DFT results

At the PBEsol on HSE06 geometries level, a Sn_Y center in cubic yttria [Ia3̄] (charge 0, spin 1/2, on the Y site with 6 O at a mean 2.28 Å, about S6 symmetry, nucleus: Y with 6 O at 2.25 to 2.33 Å, 3.51 Å from the atom with the most spin, mean of 6 alike) (remark: this charge is never the stable one; the isotropic part lacks core polarization) shows a ⁸⁹Y isotropic hyperfine coupling constant of -3.53 MHz and an anisotropic ⁸⁹Y hyperfine parameter b (A∥ = a + 2b) of -0.10 MHz.

According to HSE, Ca_Al–Y_Al in alpha-aluminum oxide (charge 0, spin 1/2, about C1 symmetry, nucleus: Y with 8 O at 2.07 to 3.00 Å, part of the defect, 4.13 Å from the atom with the most spin) (remark: the isotropic part lacks core polarization) has a ⁸⁹Y isotropic hyperfine coupling constant of -11.8 MHz and an anisotropic ⁸⁹Y hyperfine parameter b (A∥ = a + 2b) of -4.19 MHz.

At the PBEsol on HSE06 geometries level, La_Zr–Y_Hf in HZO [Pc] (polar orthorhombic phase, Hf and Zr in alternate (001) planes, charge -1, spin 1/2, about C1 symmetry, nucleus: Y with 7 O at 2.19 to 2.31 Å, part of the defect, 4.5 Å from the atom with the most spin) (remark: this charge is never the stable one; the isotropic part lacks core polarization) shows a ⁸⁹Y isotropic hyperfine coupling constant of -0.11 MHz and an anisotropic ⁸⁹Y hyperfine parameter b (A∥ = a + 2b) of -0.08 MHz.